Calculated properties

r²SCAN+U predicts that FeOF [I4_1/a] has a calculated direct band gap of 2.71 eV.

r2SCAN predicts that Ni7Pt4 [P-1] has a 24 component of the elastic stiffness tensor in Voigt notation of 11.5 GPa, a 25 component of the elastic stiffness tensor in Voigt notation of 8.0 GPa, a 26 component of the elastic stiffness tensor in Voigt notation of -25.0 GPa, a 34 component of the elastic stiffness tensor in Voigt notation of -23.3 GPa, a 35 component of the elastic stiffness tensor in Voigt notation of 8.6 GPa and a 36 component of the elastic stiffness tensor in Voigt notation of 24.5 GPa.